Calculated properties

According to BLYP+D3(BJ), BaBr₂O₄ (space group No. 68) has an electron band mass of 0.71 m_0.